La5AlO9 in R3, rhombohedral by DFT-PBE => CBM effective mass 3.48 m0